Calculations on an O atom (bonded to 2 In, 1 Ga and 1 Zn; 2.98 Å from the defect) at an O vacancy holding one H (charge +1; as H on metal; the missing O was bonded to 3 In and 1 Ga; nearest metals Ga at 1.9 Å, In at 2.3 Å, In at 2.5 Å, In at 2.8 Å and In at 3.5 Å) in non-crystalline In–Ga–Zn oxide with [In]:[Ga]:[Zn] = 10:1:1 with r2SCAN (remark: such values missed their lab check; a learned potential made the glass) yield a quadrupole coupling C_Q of ¹⁷O of 3.18 MHz and a field-gradient asymmetry η of 0.43.

With r2SCAN, we obtain for an O atom (bonded to 3 In; 2.74 Å from the defect) at an O vacancy with one H 3.4 Å away (charge -1; as H on metal; the missing O was bonded to 3 In and 1 Ga; the metals nearest to the vacant site are In at 1.5 Å, In at 2.0 Å, Ga at 2.2 Å, In at 3.3 Å and Ga at 3.6 Å) in amorphous In-Ga mixed oxide with a molar In-to-Ga ratio of 1:1 (remark: such values missed their lab check; a learned potential made the glass; metals trap two of the electrons, and in HSE06 such forms are almost never as stable as charge +1) a quadrupole coupling C_Q of ¹⁷O of 4.96 MHz and a field-gradient asymmetry η of 0.17.

With LAK on r2SCAN geometries, we obtain for an O atom (bonded to 4 In at 2.14 to 2.27 Å) in a-In$_{2}$O$_{3}$ (defect-free quenched configuration #6) (remark: such values missed their lab check; a learned potential made the glass) a quadrupole coupling C_Q of ¹⁷O of -1.35 MHz.

Calculations on an O atom (bonded to 3 Ga; 3.95 Å from the defect) at interstitial H (charge -1; as a hydroxyl; nearest metals Zn at 2.4 Å, Ga at 2.5 Å, In at 2.6 Å, Zn at 2.7 Å and Zn at 2.7 Å) in non-crystalline In–Ga–Zn oxide with [In]:[Ga]:[Zn] = 1:4:1 with HSE06 on r2SCAN geometries (remark: such values missed their lab check; a learned potential made the glass; it may ionize in a larger cell; metals trap two of the electrons, and in HSE06 such forms are almost never as stable as charge +1) yield a quadrupole coupling C_Q of ¹⁷O of 4.40 MHz.